First-principles data

r2SCAN run on CoNiPd (space group No. 12) finished: electrons per atom (filled shells, Co 3d) = 7.7, band centre from the Fermi level (filled shells, Co 3d) = -2.97 eV, electrons per atom (filled shells, Ni 3d) = 8.8, band centre from the Fermi level (filled shells, Ni 3d) = -2.14 eV, electrons per atom (filled shells, Pd 4d) = 9.3, band centre from the Fermi level (filled shells, Pd 4d) = -3.46 eV
r2SCAN run on HfZrNi2Pd2In2 (space group P-4m2) finished: electrons per atom (filled shells, Pd 4d) = 9.2, band centre from the Fermi level (filled shells, Pd 4d) = -3.84 eV, electrons per atom (filled shells, In 5s) = 1.1, band centre from the Fermi level (filled shells, In 5s) = -6.66 eV, electrons per atom (filled shells, In 5p) = 2.6, band centre from the Fermi level (filled shells, In 5p) = -3.20 eV
r2SCAN run on Mg₃Rh₂Pd (space group No. 65) finished: electrons per atom (filled shells, Rh 4d) = 8.9, band centre from the Fermi level (filled shells, Rh 4d) = -1.71 eV, electrons per atom (filled shells, Pd 4d) = 9.6, band centre from the Fermi level (filled shells, Pd 4d) = -2.94 eV
r²SCAN+U run on Tl₂SrUF₈ (space group No. 47) finished: electrons per atom (filled shells, U 5f) = 2.6, band centre from the valence band top (filled shells, U 5f) = -1.09 eV, electrons per atom (filled shells, F 2p) = 5.6, band centre from the valence band top (filled shells, F 2p) = -4.30 eV
r2SCAN run on V6WCr5 (space group Cmmm) finished: electrons per atom (filled shells, V 3d) = 3.9, band centre from the Fermi level (filled shells, V 3d) = -1.60 eV, electrons per atom (filled shells, W 5d) = 5.2, band centre from the Fermi level (filled shells, W 5d) = -2.20 eV, electrons per atom (filled shells, Cr 3d) = 5.2, band centre from the Fermi level (filled shells, Cr 3d) = -1.62 eV
r2SCAN run on Ti6C4Bi (space group Cmcm) finished: electrons per atom (filled shells, Ti 3d) = 2.8, band centre from the Fermi level (filled shells, Ti 3d) = -2.72 eV, electrons per atom (filled shells, C 2p) = 3.4, band centre from the Fermi level (filled shells, C 2p) = -3.37 eV, electrons per atom (filled shells, Bi 6s) = 1.6, band centre from the Fermi level (filled shells, Bi 6s) = -12.31 eV
r2SCAN run on MnRh2Pt (space group I-4m2) finished: electrons per atom (filled shells, Mn 3d) = 5.5, band centre from the Fermi level (filled shells, Mn 3d) = -2.92 eV, electrons per atom (filled shells, Rh 4d) = 8.3, band centre from the Fermi level (filled shells, Rh 4d) = -2.73 eV, electrons per atom (filled shells, Pt 5d) = 8.9, band centre from the Fermi level (filled shells, Pt 5d) = -3.79 eV
r2SCAN run on La₄ZnSi₃ (space group No. 25) finished: electrons per atom (filled shells, La 5d) = 2.3, band centre from the Fermi level (filled shells, La 5d) = -1.70 eV, electrons per atom (filled shells, La 4f) = 0.1, band centre from the Fermi level (filled shells, La 4f) = -1.41 eV, electrons per atom (filled shells, Zn 3d) = 9.9, band centre from the Fermi level (filled shells, Zn 3d) = -7.17 eV
r2SCAN run on Mg₂Ag₅Ga (space group No. 55) finished: electrons per atom (filled shells, Ag 4d) = 9.8, band centre from the Fermi level (filled shells, Ag 4d) = -5.30 eV, electrons per atom (filled shells, Ga 4s) = 1.5, band centre from the Fermi level (filled shells, Ga 4s) = -6.51 eV, electrons per atom (filled shells, Ga 4p) = 3.0, band centre from the Fermi level (filled shells, Ga 4p) = -3.19 eV
r²SCAN+rVV10 run on C₂₈H₂₂Cl₂N₂ (space group No. 2) finished: electrons per atom (filled shells, Cl 3p) = 5.7, band centre from the valence band top (filled shells, Cl 3p) = -1.37 eV
r2SCAN run on Hf₂MoRu (space group No. 123) finished: electrons per atom (filled shells, Hf 5d) = 2.9, band centre from the Fermi level (filled shells, Hf 5d) = -2.10 eV, electrons per atom (filled shells, Mo 4d) = 5.4, band centre from the Fermi level (filled shells, Mo 4d) = -1.55 eV, electrons per atom (filled shells, Ru 4d) = 7.4, band centre from the Fermi level (filled shells, Ru 4d) = -2.38 eV
r²SCAN+rVV10 run on Tl₄BiSc₃Te₈ (space group No. 166) finished: electrons per atom (filled shells, Sc 3d) = 1.6, band centre from the valence band top (filled shells, Sc 3d) = -2.86 eV, electrons per atom (filled shells, Te 5s) = 1.8, band centre from the valence band top (filled shells, Te 5s) = -11.54 eV, electrons per atom (filled shells, Te 5p) = 4.6, band centre from the valence band top (filled shells, Te 5p) = -3.00 eV
r2SCAN run on Mn₄ZnGeN₂ (space group No. 187) finished: electrons per atom (filled shells, Ge 4p) = 2.9, band centre from the Fermi level (filled shells, Ge 4p) = -4.22 eV, electrons per atom (filled shells, N 2p) = 4.4, band centre from the Fermi level (filled shells, N 2p) = -5.49 eV
r²SCAN+rVV10 run on LaAc₅P₆ (space group No. 12) finished: electrons per atom (filled shells, P 3p) = 3.9, band centre from the valence band top (filled shells, P 3p) = -1.27 eV
r²SCAN+rVV10 run on C17H15ClN2O5 (space group P-1) finished: electrons per atom (filled shells, N 2p) = 2.6, band centre from the valence band top (filled shells, N 2p) = -5.53 eV, electrons per atom (filled shells, Cl 3p) = 5.1, band centre from the valence band top (filled shells, Cl 3p) = -3.46 eV
r2SCAN run on Mg₆AuIn₃ (space group No. 11) finished: electrons per atom (filled shells, Au 5d) = 9.8, band centre from the Fermi level (filled shells, Au 5d) = -5.23 eV, electrons per atom (filled shells, In 5s) = 1.5, band centre from the Fermi level (filled shells, In 5s) = -5.43 eV, electrons per atom (filled shells, In 5p) = 2.9, band centre from the Fermi level (filled shells, In 5p) = -2.91 eV
r2SCAN run on Mg₃Zn₂Ga₃ (space group No. 63) finished: electrons per atom (filled shells, Zn 3d) = 9.9, band centre from the Fermi level (filled shells, Zn 3d) = -7.86 eV, electrons per atom (filled shells, Ga 4s) = 1.5, band centre from the Fermi level (filled shells, Ga 4s) = -6.52 eV, electrons per atom (filled shells, Ga 4p) = 3.3, band centre from the Fermi level (filled shells, Ga 4p) = -3.02 eV
r2SCAN run on Sc₅Mg₂Ni₂Pd (space group No. 127) finished: electrons per atom (filled shells, Sc 3d) = 1.9, band centre from the Fermi level (filled shells, Sc 3d) = -1.66 eV, electrons per atom (filled shells, Ni 3d) = 8.9, band centre from the Fermi level (filled shells, Ni 3d) = -2.28 eV, electrons per atom (filled shells, Pd 4d) = 9.3, band centre from the Fermi level (filled shells, Pd 4d) = -3.67 eV
r2SCAN run on VPt₆Ag (space group No. 123) finished: electrons per atom (filled shells, V 3d) = 3.7, band centre from the Fermi level (filled shells, V 3d) = -2.47 eV, electrons per atom (filled shells, Pt 5d) = 8.9, band centre from the Fermi level (filled shells, Pt 5d) = -3.51 eV, electrons per atom (filled shells, Ag 4d) = 9.8, band centre from the Fermi level (filled shells, Ag 4d) = -4.39 eV
r2SCAN run on YAgCr₂O₈ (space group No. 119) finished: electrons per atom (filled shells, O 2p) = 4.7, band centre from the valence band top (filled shells, O 2p) = -3.44 eV
r2SCAN run on Sc₅Mg (space group No. 123) finished: electrons per atom (filled shells, Sc 3d) = 1.9, band centre from the Fermi level (filled shells, Sc 3d) = -0.90 eV
r2SCAN run on CuFeO (space group No. 129) finished: electrons per atom (filled shells, Cu 3d) = 9.7, band centre from the Fermi level (filled shells, Cu 3d) = -3.04 eV, electrons per atom (filled shells, Fe 3d) = 6.2, band centre from the Fermi level (filled shells, Fe 3d) = -3.98 eV, electrons per atom (filled shells, O 2p) = 5.2, band centre from the Fermi level (filled shells, O 2p) = -5.63 eV
r2SCAN run on ZnAs (space group Pbca) finished: electrons per atom (filled shells, Zn 3d) = 10, band centre from the valence band top (filled shells, Zn 3d) = -7.51 eV, electrons per atom (filled shells, As 4s) = 1.8, band centre from the valence band top (filled shells, As 4s) = -11.20 eV, electrons per atom (filled shells, As 4p) = 4.1, band centre from the valence band top (filled shells, As 4p) = -3.33 eV
r²SCAN+rVV10 run on C₁₂H₁₂Cl₄N₂O₂Pu (space group No. 2) finished: electrons per atom (filled shells, Cl 3p) = 5.5, band centre from the valence band top (filled shells, Cl 3p) = -1.17 eV
r2SCAN run on Y₃Zn₂In₂ (space group No. 12) finished: electrons per atom (filled shells, In 5p) = 2.7, band centre from the Fermi level (filled shells, In 5p) = -1.74 eV
r2SCAN run on Sc₂Pd₈Te (space group No. 123) finished: electrons per atom (filled shells, Te 5p) = 4.0, band centre from the Fermi level (filled shells, Te 5p) = -4.99 eV
r2SCAN run on Zr18Co5Sn4 (space group Pm) finished: electrons per atom (filled shells, Sn 5p) = 3.0, band centre from the Fermi level (filled shells, Sn 5p) = -2.74 eV
r²SCAN+U run on ZnMn₃Nb₂O₉ (space group No. 158) finished: electrons per atom (filled shells, Zn 3d) = 9.9, band centre from the valence band top (filled shells, Zn 3d) = -5.42 eV, electrons per atom (filled shells, Mn 3d) = 5.2, band centre from the valence band top (filled shells, Mn 3d) = -2.51 eV, electrons per atom (filled shells, Nb 4d) = 2.6, band centre from the valence band top (filled shells, Nb 4d) = -4.97 eV
r²SCAN+rVV10 run on K₅OBr₂Cl (space group No. 71) finished: electrons per atom (filled shells, Cl 3p) = 5.8, band centre from the valence band top (filled shells, Cl 3p) = -4.11 eV
r2SCAN run on HfFeRuSn (space group No. 216) finished: electrons per atom (filled shells, Hf 5d) = 3.1, band centre from the valence band top (filled shells, Hf 5d) = -3.14 eV, electrons per atom (filled shells, Fe 3d) = 7.0, band centre from the valence band top (filled shells, Fe 3d) = -1.85 eV, electrons per atom (filled shells, Ru 4d) = 7.5, band centre from the valence band top (filled shells, Ru 4d) = -2.90 eV
r2SCAN run on BaMgGe (space group No. 129) finished: electrons per atom (filled shells, Ba 5p) = 6.0, band centre from the Fermi level (filled shells, Ba 5p) = -14.17 eV, electrons per atom (filled shells, Ge 4s) = 1.7, band centre from the Fermi level (filled shells, Ge 4s) = -8.02 eV, electrons per atom (filled shells, Ge 4p) = 4.4, band centre from the Fermi level (filled shells, Ge 4p) = -1.76 eV
r2SCAN run on Y₃Au₄ (space group No. 148) finished: electrons per atom (filled shells, Y 4d) = 2.1, band centre from the Fermi level (filled shells, Y 4d) = -2.71 eV, electrons per atom (filled shells, Au 5d) = 9.6, band centre from the Fermi level (filled shells, Au 5d) = -5.02 eV